DFT results

Within DFT-r2SCAN, a single Nb atom inserted into an amorphous SiCN:H network with 39 at.% H (q = +1, average of the lowest-energy sites of the cells) (remark: this method missed its lab check; the glass is a bond-switching model) is found to have a separation of the niobium atom from its closest neighbor of 1.83 Å.